First-principles data

formula, space group, case, functional, remark, result
alpha-Al2O3, R-3c, "F on O's site next to Ge on Al's site, charge -1, spin 1/2, about C1 symmetry", PBEsol on HSE06 geometries, this charge is never the stable one, integrated spin density summed over all Al sites 0.08 electrons; integrated spin density summed over all F sites 0.02 electrons; integrated spin density summed over all Ge sites 0.52 electrons; integrated spin density summed over all O sites 0.38 electrons
wurtzite AlN, P63mc, "C on N's site next to Ti on Al's site, charge -1, spin 1/2, about Cs symmetry", r²SCAN on HSE06 geometries, -, integrated spin density summed over all Al sites 0.09 electrons; integrated spin density summed over all C sites -0.02 electrons; integrated spin density summed over all N sites 0.12 electrons; integrated spin density summed over all Ti sites 0.82 electrons
monoclinic hafnium oxide, -, "(Al_Hf + Sc_Hf) complex, charge -1, spin 1/2, about C1 symmetry", DD-PBE0 on HSE06 geometries, this charge is never the stable one, integrated spin density summed over all Al sites -0.01 electrons; integrated spin density summed over all Hf sites -0.02 electrons; integrated spin density summed over all O sites 1.02 electrons; integrated spin density summed over all Sc sites 0.01 electrons
HZO (HfZrO₄), "Pc, no. 7", "(Al_Zr + Y_Hf) complex, polar orthorhombic phase, Hf and Zr in alternate (001) planes, charge -1, spin 1/2, about C1 symmetry", PBEsol on HSE06 geometries, this charge is never the stable one, integrated spin density summed over all Al sites -0.01 electrons; integrated spin density summed over all Hf sites -0.01 electrons; integrated spin density summed over all O sites 1.02 electrons; integrated spin density summed over all Y sites 0.00 electrons; integrated spin density summed over all Zr sites -0.01 electrons
bixbyite In2O3, Ia-3, "Al on In's site next to Al on In's site, charge +1, spin 1/2, on the In site with 6 O at a mean 2.18 Å and the In site with 6 O at a mean 2.19 Å, about C1 symmetry", DFT-HSE06, -, integrated spin density summed over all Al sites -0.01 electrons; integrated spin density summed over all In sites -0.01 electrons; integrated spin density summed over all O sites 1.03 electrons